Calculated properties

| compound | space group | functional | ΔHf [eV/atom] |
|---|---|---|---|
| 1T-zirconium(IV) selenide | - | rev-vdW-DF2 | -1.37 |
| ordered In₀.₁₂₅Al₀.₈₇₅As | F4̄3m | r²SCAN+rVV10 | -0.57 |
| PrAg3Se3 | P-31m | HSE06 | -0.89 |
| MgCd7O8 | Fm-3m | HSE06 | -1.22 |